Simulation summary

formula, symmetry, system, functional, remark, result, experimental value
chromium iodide (CrI3), -, "two-dimensional (2D) nanosheet, isotropic in-plane strain of +3%", WC, -, maximum site-projected spin moment 2.805 Bohr magnetons, -
orthorhombic barium cobalt oxide (BaCo2O3), "Cmmm, No. 65", -, r²SCAN, -, maximum site-projected spin moment 2.500 Bohr magnetons, -
tetragonal silver gallium vanadium telluride (Ag2GaVTe4), "I-4, No. 82", -, BLYP, -, maximum site-projected spin moment 2.071 Bohr magnetons, -
hexagonal cesium potassium manganese oxide (Cs3K3MnO4), "P63mc, No. 186", -, PBE+U, -, maximum site-projected spin moment 4.500 Bohr magnetons, -
cubic magnesium nickel oxide (Mg3NiO4), "Pm-3m, No. 221", -, HSE, -, maximum site-projected spin moment 1.635 Bohr magnetons, -
monoclinic cadmium manganese telluride (CdMnTe2), "Cm, No. 8", +1.5% (001) biaxial strain, GGA-PBEsol, -, maximum site-projected spin moment 4.140 Bohr magnetons; strain-induced change in total energy 2.850 meV/atom; mean in-plane stress (negative in compression) 0.979 GPa, -
orthorhombic indium chromium iron oxide (In2CrFe3O9), "Ama2, No. 40", -, PBE+U, -, maximum site-projected spin moment 4.250 Bohr magnetons, -
rhombohedral manganese titanium tin oxide (MnTi2SnO6), "R3, No. 146", -, GGA-PBEsol, -, maximum site-projected spin moment 4.282 Bohr magnetons; orientationally averaged effective hole mass (harmonic average) 1.710 mₑ, -
trigonal europium cadmium zinc phosphide (EuCdZnP2), "P3m1, No. 156", +3% (11-20) biaxial strain, GGA-PBEsol, -, maximum site-projected spin moment 6.569 Bohr magnetons; strain-induced change in total energy 13.90 meV/atom; mean in-plane stress (negative in compression) 3.585 GPa, -
cubic Fe, "Fm-3m, No. 225", -, GGA-PBEsol, doubtful, maximum site-projected spin moment 0.389 Bohr magnetons, "Fe (γ, Fm-3m): ordered moment = 0.7 μB (for Fe, neutron diffraction)"
tetragonal Br1 Mg1 P1 V1, "P4/mmm, No. 123", -, GGA-PBEsol, -, maximum site-projected spin moment 2.551 Bohr magnetons, -
rhombohedral calcium lanthanum ruthenium oxide (Ca2LaRuO6), "R-3, No. 148", -, HSE06@PBE, -, maximum site-projected spin moment 2.009 Bohr magnetons, -
trigonal sodium cadmium vanadium fluoride (NaCdVF6), "P-31c, No. 163", -, r²SCAN, -, maximum site-projected spin moment 1.850 Bohr magnetons, -
ilmenite-type MnSnO3, R-3, -1.5% biaxial strain in the (0001) plane, LDA, -, maximum site-projected spin moment 4.724 Bohr magnetons, -
Ge1 Rh1 Sn1 Te6 V1, -, "two-dimensional (2D) nanosheet, isotropic in-plane strain of +4.8%", PBEsol+U, -, maximum site-projected spin moment 2.188 Bohr magnetons, -
LaCo2Ga2, P4/nmm, -, GGA-PBE, -, maximum site-projected spin moment 0.010 Bohr magnetons, -